First-principles data

HfZrTi2O8 (C222) (-2% uniaxial strain along [010]) was studied in PBEsol, where its mean atomic volume equals 12.6 Å^3/atom.
Within PBEsol, Hf2VRu3Si3 (Amm2) is found to have a net magnetization of 0.10 μB/atom.
CoCu3 (R-3m) was studied in LDA, where its formation enthalpy equals 0.08 eV/atom.
Within MACE-MPA-0 (machine-learned potential), a two-dimensional (2D) nanosheet of WSeTe (+1.2% biaxial strain in its plane) (remark: without LO-TO splitting) is found to have a highest Γ-point phonon frequency of 258 cm^-1.
Within SevenNet-l3i5 (machine-learned potential), Heusler Ru2FeSn (+2.4% biaxial strain in the (001) plane) is found to have a total energy per atom referenced to zero strain of 6.435 meV atom⁻¹ and an average in-plane stress (σxx + σyy)/2 (tensile > 0) of 2.880 GPa.
Within r2SCAN, SnSiO4 (I-4) is found to have a CBM effective mass of 0.60 m_e.
tetragonal calcium dioxide (I4/mmm) was studied in MACE-MPA-0 (machine-learned potential), where its mean atomic volume equals 12.8 Å^3/atom.
Within PBEsol, ThMn2 (P63/mmc) (spins ferromagnetic) is found to have a DOS near EF (about ±0.4 eV) of 1.304 states/eV per atom, a spin polarization near the Fermi level of -4.78 % and a largest on-site spin moment of 1.705 μB.
Within PBEsol, cementite-type tricobalt carbide (-1.2% uniaxial strain along [100]) is found to have a mean atomic volume of 8.7 Å^3/atom.
PbCdSSe (P3m1) was studied in PBEsol, where its theoretical minimum vertical band gap equals 0.682 eV.
Within PBE, TiNbCo4 (F-43m) is found to have a mean atomic volume of 12.4 Å^3/atom.
Within PBE+D3(BJ), MgZn3O4 (Amm2) (-3.6% biaxial strain in the (010) plane) is found to have a mean atomic volume of 12.2 Å^3/atom.
CaAl2Pb2 (P-3m1) was studied in PBEsol, where its DOS near EF (about ±0.2 eV) equals 0.199 states/eV per atom, its ħω_p (directional average) equals 2.834 eV, its bare in-plane plasma frequency ωp,ab equals 3.158 eV, its direction-averaged resistivity scaling figure of merit (ρ0λ) equals 42.04 10⁻¹⁶ Ω m², its ab-plane ρ × λ equals 34.74 10⁻¹⁶ Ω m² and its out-of-plane (c-axis) ρλ product equals 72.45 10⁻¹⁶ Ω m².
In2AlN3 (Cmc21) (+3% biaxial strain in the (001) plane, other dimensions held) was studied in PBE, where its total energy per atom referenced to zero strain equals 24.36 meV atom⁻¹ and its average in-plane stress (σxx + σyy)/2 (tensile > 0) equals 9.018 GPa.
Within PBE, NaAgO (I4/mmm) (+1% uniaxial strain along [001]) (remark: without LO-TO splitting) is found to have a highest Γ-point phonon frequency of 483 cm^-1.
SnS (stannous sulfide) (Imm2) (-1.2% biaxial strain in the (010) plane) was studied in rev-vdW-DF2, where its cell length a equals 4.062 Å, its lattice constant b equals 5.826 Å, its cell parameter along the c axis equals 4.070 Å, its mass per unit volume equals 5.199 g cm⁻³, its average nearest-neighbour interatomic distance equals 2.875 Å and its min. S–1NN distance equals 2.875 Å. Measurements on unstrained SnS (Pnma) find a density of 5.27 g/cm³.
SiGe (P-6m2) was studied in r2SCAN, where its theoretical energy band gap equals 0.47 eV. Experiment gives Si0.5Ge0.5 (alloy, amorphous) an optical gap of 1.45 eV (film, hydrogenated a-Si,Ge:H, about 50 at.% Ge, glow discharge, Tauc plot).
Within PBE, a sheet of HAlO2 (-1.2% uniaxial strain in its plane, at right angles to a shortest lattice vector) (remark: doubtful: the differences between the cells may be largely numerical noise or rounding) is found to have a hole eff. mass (directional harmonic avg.) of 0.771 m_e.
Within PBEsol, a sheet of Sn3CdO4 (on the lattice of Sn3ZnO4) is found to have an average nearest-neighbour interatomic distance of 2.161 Å, a height difference Δz between the highest and lowest atoms of 2.352 Å and a mean bond length between the Cd site and its 4 nearest neighbours of 2.168 Å.
Within revTPSS, YGa2AlN4 (Pm) (-0.8% uniaxial strain along [100]) is found to have a theoretical energy band gap of 1.24 eV.
Mg3ZnSe4 (Cmmm) was studied in SevenNet-0 (machine-learned potential), where its mean atomic volume equals 20.6 Å^3/atom.
Within r2SCAN, La5AgPb3 (P63/mcm) (+1.6% biaxial strain in the (10-10) plane) is found to have a mean atomic volume of 33.2 Å^3/atom.
Within PBE, hcp rhenium (P63/mmc) is found to have a lowest optical phonon frequency at Γ (imaginary shown as negative) of 83.65 cm^-1.
Within PET-MAD-S 1.6+D3(BJ) (machine-learned potential), CsAu3AsCl (P3m1) (remark: doubtful: it relaxed to a cell whose proportions differ from the given one's by over 8%; without LO-TO splitting) is found to have a highest Γ-point phonon frequency of 262 cm^-1.